First-principles data

According to DFT (LDA), hexagonal N2TaV (space group P-6, no. 174) has a near-Fermi-level density of states (DOS, window half-width ≈ 0.4 eV) of 0.288 states/eV per atom.
At the RS-DDH level, tetragonal PtSeSr2 (space group P4/mmm, no. 123) shows a calculated band gap Eg of 1.84 eV.
According to DD-PBE0, tetragonal AlCsF4 (space group P4/mmm, no. 123) has a calculated Eg^dir of 13.05 eV.
According to DFT-PBEsol, tetragonal ordered Hg0.5Zn0.5Te (space group I-42d, no. 122) (at 1.5 GPa) has a lowest q = 0 optical phonon frequency ν_opt (minus sign if imaginary) of 24.88 1/cm.
According to hybrid DFT (HSE06), monoclinic Al3InP2Sb2 (space group Cm, no. 8) (-1% biaxial strain in the (001) plane) has a lowest q = 0 optical phonon frequency ν_opt (minus sign if imaginary) of 54.19 1/cm.
According to DFT-PBEsol, hexagonal PtSiTi (space group P-62m, no. 189) has a bulk modulus B0 of 205 GPa.
According to DFT-PBEsol, cubic CuPdTi6 (space group Pm-3, no. 200) has a bulk modulus B0 of 141 GPa.
According to HISS, rhombohedral CoMg2Zn3 (space group R-3m, no. 166) has an atomic volume of 15.0 Å³ per atom.